First-principles data

compound	space group	functional	lowest principal value of ρe-ph at room temperature from the r2SCAN functional [μΩ cm]
Pt5Ge2	C2/c, no. 15	r2SCAN	31.28
La5Au2	C2/c, no. 15	r2SCAN	236.15
CaPt4Si2	P42/mnm, no. 136	r2SCAN	17.96
Mg3Ag3Ga8	Immm, no. 71	r2SCAN	13.89